Simulation summary

## the aqueous cleavage of the Ge-S bond of GeH2(OH)-SGeH3 (a cluster model of GeS2) by water, 3 further explicit waters, in pure water, associative path
r²SCAN-D4/SMD//B3LYP-D4 results
remark: this method missed its lab check; no saddle was found, so a constrained structure stands in for it
Gibbs free energy of TS2 (Ge–S bond cleavage) relative to the separated reactants at 25 °C: 77.3 kJ/mol

## NH4⁺-assisted wet-etch step in which water cleaves the Si-O bond of Si(OSiH3)3-OH, a cluster representing SiO2, 3 extra explicit H2O, [etchant] = 1 M, associative pathway
ωB97M-V/SMD//B3LYP-D4 results
remark: this method missed its lab check; in ωB97M-V/SMD it lies below a neighboring minimum, so is no barrier from that side
G_rel of transition state 2 (H transfer and Si–O bond rupture, 25 °C, zero at the isolated reactants): 84.0 kJ/mol

## oxidative reaction of CH3C(O)OOH with the Si–Si linkage of the silicon model cluster Si(OH)3–Si(SiH3)3 in aqueous medium, 3 extra explicit H2O, [etchant] = 1 M, multistep oxidation pathway
PBE0-D3(BJ)/SMD//B3LYP-D4 results
remark: this method missed its lab check; in ωB97M-V/SMD it lies below a neighboring minimum, so is no barrier from that side
ΔG‡(TS2, H transfer) measured from the separated reactants at 25 °C: 50.5 kJ/mol

## breaking of the Ge-O bond in a cluster model of GeO2, Ge(OH)3-OGe(OH)3, on reaction with HF2⁻ in the aqueous phase, 4 extra explicit H2O, [etchant] = 1 M, associative pathway
PBE0-D3(BJ)/SMD//B3LYP-D4 results
remark: this method missed its lab check; in ωB97M-V/SMD it lies below a neighboring minimum, so is no barrier from that side
ΔG‡(TS2, H transfer) measured from the separated reactants at 25 °C: 3.5 kJ/mol

## ScCl2(H2O)-NHSc(OH)2(H2O) + H2O2(aq) Sc-N bond-cleavage step without O-O scission, on a cluster model of ScN, pathway with the entering group first bound to the metal, at 1 M etchant with 3 more explicit waters
LC-ωPBE-D3(BJ)/SMD//B3LYP-D4 results
remark: this method missed its lab check; in ωB97M-V/SMD it lies below a neighboring minimum, so is no barrier from that side; includes the metal's uptake of water; the metal may hold too few waters; forms with a further bridge, which can be much lower, were left out
ΔG‡(TS2, H transfer) measured from the separated reactants at 25 °C: -98.7 kJ/mol

## In–O bond cleavage in In(OH)2(H2O)-OIn(OH)2(H2O) (a cluster model of In2O3) by HF together with H3O⁺ in aqueous solution, route starting with metal binding of the new group, in 1 M pre-associated etchant with 3 extra explicit solvent waters
LC-ωPBE-D3(BJ)/SMD//B3LYP-D4 results
remark: this method missed its lab check; includes the metal's uptake of water; the metal may hold too few waters; forms with a further bridge, which can be much lower, were left out
ΔG(separated reactants → TS2) at 25 °C with 2 H transfers in TS2: -98.3 kJ/mol
second-intermediate free energy referenced to the free reactants (bond not yet broken, entering group other than water bonded to the metal, 25 °C): -97.2 kJ/mol
ΔG(separated reactants → In-O cleavage TS3) at 25 °C: -96.4 kJ/mol
ΔG(separated reactants → product complex) at 25 °C: -116.3 kJ/mol

## oxidative attack of peroxyacetic acid on the Si-C bond of Si(OH)2F-CH3 (a low-k organosilicate cluster model) in aqueous solution, 3 extra explicit H2O, [etchant] = 1 M, multistep oxidation pathway
ωB97M-V/SMD//B3LYP-D4 results
remark: this method missed its lab check; probably too high, as this functional overestimates saddles with a long O-O bond
Gibbs energy of the second transition state relative to the separated reactants (C-O forms, Si-C breaks and O-O breaks, 25 °C): 152.1 kJ/mol

## Si-H bond of Si(SiH3)2(OH)-H, a cluster model of Si, cleaved in water by OH⁻ with N(CH3)4⁺, 3 additional explicit water molecules, 1 M preassociated etchant, associative pathway
PBE0-D3(BJ)/SMD//B3LYP-D4 results
remark: this method missed its lab check; no saddle was found, so a constrained structure stands in for it
Gibbs free energy of TS2 (Si–H bond cleavage) relative to the separated reactants at 25 °C: 41.1 kJ/mol

## the aqueous cleavage of the Si-O bond of SiF3-OSi(OH)3 (a cluster model of SiO2) by OH⁻, 2 further explicit waters, etchant at 1 mol/L, associative path
DLPNO-CCSD(T)/CBS//B3LYP-D4 plus ωB97M-V/SMD solvation results
remark: this method missed its lab check; in ωB97M-V/SMD it lies below a neighboring minimum, so is no barrier from that side
Gibbs energy of the Si–O bond-forming transition state (TS2) at 25 °C measured from the reactants at infinite separation: -56.5 kJ/mol

## H3PO4-assisted hydrolysis of the Si–O bond in the SiGe cluster model SiH(GeH3)2-OH in aqueous solution, 3 extra explicit H2O, [etchant] = 1 M, associative pathway
ωB97M-V/SMD//B3LYP-D4 results
remark: this method missed its lab check; in ωB97M-V/SMD it lies below a neighboring minimum, so is no barrier from that side
G_rel of transition state 2 (H transfer and Si–O bond rupture, 25 °C, zero at the isolated reactants): 59.3 kJ/mol

## wet-etch step in which HCl in water breaks the In-N bond of the InN cluster model In(OH)F(H2O)-NHIn(OH)2(H2O), route starting with metal binding of the new group, in 1 M pre-associated etchant with 3 extra explicit solvent waters
PBE0-D3(BJ)/SMD//B3LYP-D4 results
remark: this method missed its lab check; includes the metal's uptake of water; the metal may hold too few waters; forms with a further bridge, which can be much lower, were left out
G_rel of transition state 2 (H transfer and In–N bond rupture, 25 °C, zero at the isolated reactants): -34.2 kJ/mol
ΔG(separated reactants → product complex) at 25 °C: -101.5 kJ/mol